Simulation summary

magnesium cadmium telluride Mg2CdTe3 [Cc], (010)-oriented surface, atoms: as cut, against: water
functional: r²SCAN+rVV10
ionisation energy I at the semilocal level: 5.27 eV
electron affinity (semilocal DFT): 2.88 eV